First-principles data

formula  symmetry  system  method  remark  calculated band gap [eV]  measured
Hf2ZrSiO8  No. 38  -  r²SCANh  -  4.96  -
RuCo2  P-3m1  -  PW91  not the ground state  0.00  -
zinc blende aluminum nitride  -  -  HSE06@PBE  -  4.61  band gap = 5.4 eV (zincblende, 298 K)
BaSbBr  No. 69  -  r²SCAN  -  0.00  -
tungsten disulphide  No. 194  ε = +4.5% along [1-100], all other strain components zero  GW (G0W0 from PBE)  -  1.26  unstrained WS2 (2H, P63/mmc): band gap = 1.35 eV (bulk)
anatase (titania)  -  -  HSE  -  3.57  band gap = 3.2 eV (anatase)
Mg2CdZnSe4  Pm  -2% uniaxial strain along [100]  revPBE  -  1.71  -
ordered InSe0.75S0.25  No. 156  uniaxial [1-100] strain of +0.5%  HSE06@PBE  -  0.99  -
HfPtSi  No. 216  (110) in-plane biaxial strain of -1%  GGA-PBEsol  -  1.20  -
wurtzite boron nitride  -  (0001) in-plane biaxial strain of +1.5%  GW (G0W0 from PBE)  -  6.86  unstrained BN (phase not stated): band gap = 6.4 eV (300 K, indirect)
CrMnV2O7  No. 5  -  DFT-LDA  -  0.00  -
ordered PtGe0.5Si0.5  No. 26  uniaxial [100] strain of -1.6%  rVV10  -  0.00  -
Ge2SiN4  No. 11  -  GGA-PBEsol  -  3.11  -
ordered Ge0.25Si0.75O2  No. 12  uniaxial [001] strain of +2%  HSE  -  5.76  -
reidite-type hafnium orthosilicate  -  -  DFT-LDA  -  4.98  HfSiO4 (amorphous): band gap = 6.0 eV
Cu3TeS3Cl  No. 160  (0001) in-plane biaxial strain of +1%  GGA-PBEsol  -  0.75  -
ordered W0.5Mo0.5Te2  No. 59  ε = +1.5% along [001], all other strain components zero  HSE06@PBE  -  1.14  -
Al6P5As  Cm  on the lattice of Ga6P5As  HSEsol  -  2.07  -
Hf3ZrO8  I-42m  +1.2% biaxial strain in the (100) plane  GGA-PBE  -  4.39  -
ZrO2  P42/nmc  +1% uniaxial strain along [110]  GGA-PBEsol  -  3.89  unstrained ZrO2 (tetragonal, P42/nmc): band gap = 5.8 eV
Zn5Se4Te  Imm2  -  HSE  -  2.05  -
Hf3Nb2N5  R-3m  at 6 GPa  SCAN  -  0.00  -
4H-germanium  -  (10-10) plane strained biaxially by +3%, remaining dimensions unchanged  DFT-LDA  -  0.00  -
W2MoN3  Amm2  +1% biaxial strain in the (001) plane  GGA-PBEsol  -  0.00  -